DFT results

Ba1 Pt3 Si4 Zn1 (Cmcm) was studied in r2SCAN+rVV10, where its computed band gap equals 0.00 eV. Within DFT (r2SCAN), Ag1 Bi1 Cr2 O8 (I4̄) is found to have a density of 6.10 g/cm³, an energy above competing phases of -21 meV/atom and a cohesive energy of 4.44 eV/atom. Within DFT (r2SCAN), spinel MgTi2S4 (Fd-3m) is found to have a largest atomic moment of 0.80 μB, a magnetisation of 0.17 T and a size of the spin polarisation at Fermi level of 100 %. Ag2 F7 Fe3 O2 (Ima2) was studied in r2SCAN+U, where its computed least direct gap equals 2.14 eV. Within DFT (r2SCAN), As2 Ba1 Fe1 Pd1 (I4/mmm) is found to have a net magnetic moment of 0.00 μB per atom. Within DFT (r2SCAN), Be1 Ca2 Si2 (Cmcm) is found to have a density of 2.30 g/cm³, an energy above competing phases of 20 meV/atom, a cohesive energy of 3.93 eV/atom and a states at Fermi level of 0.17 per eV per atom. In2 Se4 Zn1 (I4̄) was studied in an optimally tuned hybrid (PBE-based, with a spin-orbit correction), where its computed excess of the least direct gap over the band gap, by the optimally tuned hybrid equals 0.00 eV. Ag2 Se4 Sn1 Sr1 (I4̄2m) was studied in hybrid DFT (HSE06), where its computed least direct gap equals 1.41 eV and its density equals 5.61 g/cm³. Within DFT (r2SCAN), CaFeSiB3 (I4/mmm) is found to have a volume of 12.6 Å³ per atom. Cu1 Re2 Ti4 (I4mm) was studied in DFT (r2SCAN), where its formation energy equals -0.29 eV per atom. Within HSEsol, Ge2 Se6 Sn1 (Fdd2) is found to have a formation energy of -0.33 eV per atom. K2Ag3Au3Se4 (P-3m1) was studied in hybrid DFT (HSE06), where its net magnetic moment equals 0.00 μB per atom. Within DFT (r2SCAN), CrSiP2N6 (C2/c) is found to have a bulk modulus of 226 GPa. C2 Na1 Sc2 Ta1 (P6₃/mmc) was studied in DFT (r2SCAN), where its formation energy equals -0.55 eV per atom. Within DFT (r2SCAN), SrOsO3 (Pnma) is found to have a density of 8.77 g/cm³, an energy above competing phases of 68 meV/atom, a cohesive energy of 5.62 eV/atom and a states at Fermi level of 0.22 per eV per atom. Within hybrid DFT (HSE06), Al1 Ca1 N3 Si1 (Cc) is found to have a computed band gap of 4.73 eV. Measurements on Al1 Ca1 N3 Si1 (Cmc21) find an optical gap of 5.3 eV (powder, absorption edge, approximate, diffuse reflection).